Simulation summary

* LaTaO4 (lanthanum tantalate) (#13): PBEsol mean distance from the La site to its 8 nearest neighbours 2.490 Å